Calculations on the reaction NH3* + O* → NH2* + OH* on Ru(0001) precovered with 11.8 O per nm² (1.02 nm² cell) with rev-vdW-DF2 (remark: not checked against measurements) yield a reaction energy at infinite separation of the adsorbed species of 0.93 eV.
With optB88-vdW//rev-vdW-DF2, we obtain for CH3CH2OH(ads) → CH2CH2OH(ads) + H(ads) on the Mo(110) surface (remark: not checked against measurements) a reaction energy at infinite separation of the adsorbed species of -0.47 eV.